LDA predicts that monoclinic (P21/c) ZrO2 with Dy on 6.25% of the cation sites and compensating vacancies on 1.56% of the O sites (stress-free, one quasi-random Zr30Dy2O63 cell) (remark: not checked against measurements) has a shortest edge of the pseudocubic cell of 5.122 Å, a middle edge of the pseudocubic cell of 5.184 Å and a longest edge of the pseudocubic cell of 5.270 Å. scalar-relativistic ωB97M-V gives the isolated neutral As–Br diatomic system (lowest-lying state found, measured from the free-atom dissociation limit) (remark: not checked against measurements) an interaction energy (1.2 Å apart) of 58.29 eV, an interaction energy (1.3 Å apart) of 37.70 eV, an interaction energy (1.4 Å apart) of 23.72 eV, an interaction energy (1.5 Å apart) of 14.27 eV, an interaction energy (1.6 Å apart) of 7.940 eV and an interaction energy (1.8 Å apart) of 1.019 eV. LAK on r2SCAN geometries gives an O atom (bonded to 3 In and 1 Ga at 1.91 to 2.62 Å) in non-crystalline In–Ga–Zn oxide with [In]:[Ga]:[Zn] = 3:1:1 (sample 1, generated by quenching, no defect introduced) (remark: such values missed their lab check; a learned potential made the glass) a quadrupole coupling C_Q of ¹⁷O of 3.60 MHz. r2SCAN ΔSCF on r2SCAN+rVV10 geometries gives a surface O atom (bonded to 2 Si; 2.3 Å below the surface's top heavy atom; one of 7 alike) of α-SiO2(0001) (quartz) with 9.7 geminal Si–OH groups per nm² (remark: its lab check passed, but had no case like this) a core-level O 1s binding energy (from the vacuum level, calibrated to one measured line) of 538.12 eV, a core-level O 1s binding-energy shift (relative to the substrate's own line) of 0.11 eV, an initial-state part of the O 1s shift (relative to the substrate's own line) of 0.04 eV and a final-state (screening) part of the O 1s shift (relative to the substrate's own line) of 0.07 eV.